Task: estimate the DFT-PBEsol result for Ga substituting for Hg (site 3 of 3) in Cd2Hg3Zn2Te7 (P1) (1 in 6) (remark: doubtful).
Answer: substitution energy 0.26 eV

Task: estimate the DFT-HSE06 result for the (100) surface plane of tetragonal AgLuTe₂ (P4̄2₁m) (film 6.9 angstroms in thickness).
Answer: ionization potential 6.02 eV

Q: What does r2SCAN+rVV10 give for a neutral oxygen vacancy defect (site 2 of 4) in monoclinic YBa₂B₂O₆Cl (P2₁/m) (48-atom simulation cell, with respect to the elemental phases) (remark: doubtful: it includes the strain energy of another functional's geometry)?
A: The formation energy is 6.66 eV.

Task: estimate the BEEF-vdW result for Al substituting for Ge (next to 4 Ir and 2 Pt) in Ir3PtGe4 (Pm) (1 in 16) (remark: doubtful: it includes the strain energy of another functional's geometry).
Answer: substitution energy -0.61 eV